Computed values

orthorhombic BeCd2SeTe2 (Imm2, No. 44), (010) surface plane, t_film = 8.5 Å; r2SCAN+D3(BJ); calculated smallest direct gap: 1.653 eV
rhombohedral ordered Sc0.4In0.6N (R3m, No. 160), (11-20) surface plane, t_film = 5.2 Å; LDA; calculated smallest direct gap: 0.636 eV
tetragonal ordered GaP0.2As0.4Sb0.4 (I-4m2, No. 119), (100) surface plane, t_film = 4.1 Å; HSE06; calculated smallest direct gap: 1.495 eV
orthorhombic MgHg2Se3 (Imm2, No. 44), (100) surface plane, t_film = 6.5 Å; HSE06; calculated smallest direct gap: 2.066 eV